First-principles data

With HSE06, we obtain for HgPbS2 in P-4m2 (at 2 GPa) a softest optical mode frequency at q = 0 (negative if unstable) of 10.55 cm-1.
Calculations on Zr3Mn3Co3Si2Ge in Imm2, No. 44 with r²SCAN-L (remark: doubtful: it includes the strain energy of another functional's geometry) yield a ΔE_mix vs. F-43m ZrMnCoGe and F-43m ZrMnCoSi of 0.361 meV/atom.
Calculations on Ba2AgCuSb2 in P-6m2, No. 187 with PBEsol yield a bulk modulus B of 48 GPa.
Calculations on NbSiC in P4/nmm with r2SCAN yield an average DOS within approximately ±0.2 eV of the Fermi level of 0.444 states/eV per atom, a direction-averaged Drude plasma frequency of 8.346 eV, an in-plane Drude plasma frequency of 6.980 eV, a free-carrier plasma energy in the c direction of 10.56 eV, a bulk resistivity × MFP, directional mean of 6.153 10⁻¹⁶ Ω m² and a bulk resistivity × MFP, basal plane of 8.548 10⁻¹⁶ Ω m².
With PET-OMAD-S (machine-learned potential), we obtain for Ca2Rh3As in R-3m, No. 166 (+0.5% (0001) biaxial strain) a cell volume per atom of 17.2 A^3/atom.
With r2SCAN, we obtain for aluminum arsenate in Cmmm, No. 65 a harmonic mean of the directional hole effective masses of 1.269 m0.
Calculations on ordered Hf0.5Zr0.5GeO4 in I-4m2, No. 119 (-1.5% (100) biaxial strain) with PBEsol yield a softest optical mode frequency at q = 0 (negative if unstable) of 75.82 cm-1, a mean clamped-ion dielectric constant of 4.406 and a static refractive index n(0) averaged over directions of 2.099.
With r2SCAN, we obtain for ordered In0.4Al0.6N in R3m, No. 160 (10 GPa) a low-frequency dielectric constant of 9.2.
Calculations on NbMo3Se2Te6 in P3m1 with HSE06 yield a calculated VBM–CBM gap of 0.00 eV.
With HSE12+SOC, we obtain for Ca2ScWO6 in C2/m, No. 12 an average DOS within approximately ±0.4 eV of the Fermi level of 0.202 states/eV per atom.
With SevenNet-l3i5 (machine-learned potential), we obtain for PbSr3S4 in P4/mmm, No. 123 a cell volume per atom of 27.7 A^3/atom.
With optB86b-vdW, we obtain for sodium dititanate in C2/m, No. 12 a calculated Eg (direct) of 3.183 eV.
With PBEsol, we obtain for ordered Ba0.5Ca0.5HgAl in P-3m1, No. 164 an average DOS within approximately ±0.2 eV of the Fermi level of 0.409 states/eV per atom, a G_VRH of 32.30 GPa, an E_VRH of 78.93 GPa, an elastic stiffness coefficient c11 of 115.7 GPa, an elastic stiffness coefficient c12 of 28.30 GPa and an elastic stiffness coefficient c13 of 21.09 GPa.
Calculations on HfTaIn4 in P4/mmm, No. 123 (-2% (001) biaxial strain) with HISS+SOC yield a calculated VBM–CBM gap of 0.00 eV.
With MACE-MPA-0+D3(BJ) (machine-learned potential), we obtain for LaLu3O6 in Pmn2_1, No. 31 a cell volume per atom of 12.8 A^3/atom.
With PET-OMat-S (machine-learned potential), we obtain for magnesium telluride in R3m, No. 160 (-0.5% (0001) biaxial strain) an average κL at 300 K of 9.730 W/mK, a lattice thermal conductivity perpendicular to the c axis at 300 K of 9.720 W/mK, a lattice thermal conductivity in the c direction at 300 K of 9.751 W/mK and a κl,avg (300 K, no isotope scattering) of 10.04 W/mK.